DFT results

Within DFT (PBE), Au4Pd2InBi [P4/mmm] (remark: doubtful: it includes the strain energy of another functional's geometry) is found to have a ΔH_mix relative to Au2PdIn (P4/mmm) and Au2PdBi (P4/mmm) of 16.52 meV atom⁻¹.